Calculated properties

- GaGeSe in R-3m: r2SCAN with spin–orbit coupling (remark: The undoped crystal's own electrons and holes change the coefficient by 10 μV/K or more up to 10¹⁸ per cm³ at 900 K, and the second set's often at heavier doping and lower temperature too. Those values hang on the gap, and on giving electrons and holes the same relaxation time. r2SCAN usually makes a gap too narrow. HSE06 gives these bands a gap of 0.98 eV) undoped Seebeck coefficient at 300 K -453 uV/K
- Fe-Co compound FeCo3 in P2_1/m: r2SCAN with spin–orbit coupling Fe orbital moment for magnetization along [−0.03 0 1] 0.052 μ_B, Fe orbital moment for magnetization along [1 0 0.20] 0.053 μ_B
- CaRhIr in Imma: r2SCAN Vzz at the Rh nucleus -3.66 ×10²¹ V/m², rhodium electric field gradient (EFG) asymmetry parameter 0.44
- HgI2Cl in P1: r2SCAN+rVV10 shifted to the HSE06 gap V-number 6.7